Computed values

1. Mg2Cu3Si (P63/mmc), (10-11) surface: DFT (r2SCAN) surface formation energy 1.51 J/m^2
2. monoclinic ScSe2 (C2/m), H_i: r2SCAN, against HSE06's band edges formation energy of H_i⁺ at the VBM 0.84 eV
3. rhombohedral BaTa2V2O11 (R-3m): r2SCAN+U cell volume per atom 15.7 Å³/atom
4. Co13Ir2 (P-1): DFT (r2SCAN) heat of formation 0.02 eV/atom
5. (001) tetragonal Zr2BN surface (P4/mmm): DFT (r2SCAN) surface formation energy 1.74 J/m^2
6. monoclinic Ta3O6N (Cm): r2SCAN+rVV10 heat of formation -2.84 eV/atom
7. (001) tetragonal DyMn2Si2 surface (I4/mmm): DFT (r2SCAN) surface formation energy 1.94 J/m^2
8. rhombohedral ZnMnGeO4 (R-3): hybrid DFT (HSE06) heat of formation -1.79 eV/atom
9. monoclinic RhSb2 (P21/c): DFT (r2SCAN) heat of formation -0.51 eV/atom
10. Sc4As3Te (Cmmm), (010) surface: DFT (r2SCAN) r2SCAN-calculated energy of nondissociative adsorption of NH3 -1.12 eV
11. trigonal Sr2Bi2Te5 (P-3m1): r2SCAN+rVV10 crystallographic density Dx 6.32 g/cc, energy above the lowest-energy combination of other phases 36 meV atom⁻¹, cohesive energy (E_coh) 3.41 eV/atom
12. Sr2AlWO6 (Fm-3m): DFT (r2SCAN) calculated band gap 0.00 eV
13. rhombohedral In6WO12 (R-3): r2SCAN+rVV10 net magnetic moment μ 0.00 μ_B/atom
14. tetragonal Pr3Si2 (P4/mbm): DFT (r2SCAN) (remark: 4f moments left out) net magnetic moment μ 0.15 μ_B/atom
15. (110) tetragonal Cd2TeSe surface (I-42d): r2SCAN+rVV10 surface formation energy 0.41 J/m^2
16. Y2O2Te (I4/mmm): DFT (r2SCAN) calculated band gap 1.44 eV
17. (0001) Hf2CSe MAX phase surface: DFT (r2SCAN) Ead of H using r²SCAN -1.42 eV
18. Cu2SnTeSe2 (Imm2), neutral Cu vacancy: DFT (r2SCAN) total magnetic moment difference (cell with one vacancy minus perfect cell) 0.00 μ_B
19. Li2ZnSnO4 (P2/m): HSE06 (on a learned potential's structures, which DFT didn't relax again where its forces were small, with any size correction from that potential's own relaxations, and in HSE06's lattice) HSE06-calculated migration energy Em of Cu_i along the easiest route 0.925 eV
20. (301) tetragonal Tb2MgGe2 surface (P4/mbm): DFT (r2SCAN) surface formation energy 1.33 J/m^2
21. tetragonal Ti3Si2 (P4/mbm): DFT (r2SCAN) elongation of the equilibrium morphology 1, particle flatness (Wulff model) 1.04, ⟨γ⟩_Wulff 2.21 J/m^2, nanoparticle formation energy (size 5 nm) -0.534 eV/atom, particle sphericity from the Wulff construction 0.96
22. (21-30) hexagonal GdInO3 surface: DFT (r2SCAN) surface formation energy 1.12 J/m^2
23. Pb2P2Se6 (P21/c): r2SCAN+rVV10 net magnetic moment μ 0.00 μ_B/atom
24. (0001) hexagonal InHf4N3 surface (P63/mmc): RPBE RPBE-calculated hydrogen adsorption energy ΔE_H* -1.16 eV